According to PBE, Co2TaAs12 (space group C2/c) has a magnetic moment per atom of 0.00 μ_B/atom.